Computed values

Within PBEsol, YLuNb2O8 (C2) is found to have a hole mass (harmonic mean over directions) of 1.763 m_e, a shear modulus (Hill average) of 67.86 GPa, a Young's modulus (Hill average) of 178.2 GPa, a highest zone-centre vibration of the computed cell of 799.2 cm⁻¹, an energy of mixing from YNbO4 and LuNbO4 in the C2/c structure of 0.919 meV/atom and a Poisson's ratio (Hill average) of 0.313.